With r2SCAN, we obtain for TlPbBr$_{3}$ (space group Pnma) (remark: doubtful: the result may have an error that comes from the set-up or the analysis) a mean distance from the Tl site to its 9 nearest neighbours of 3.563 Å.